DFT results

At the PBEsol level, Fe4RuV (space group F-43m) (remark: doubtful) shows a calculated energy gap of 0.00 eV.
At the HSE06 level, Cs2SnCd2Te4 (space group C2/m) shows a calculated energy gap of 1.48 eV.
At the r2SCAN+rVV10 level, Mo2TaN (space group C2/m) shows a calculated energy gap of 0.00 eV.
At the HSE06 level, HgTlAlSeTe3 (space group P1) shows a calculated energy gap of 1.16 eV.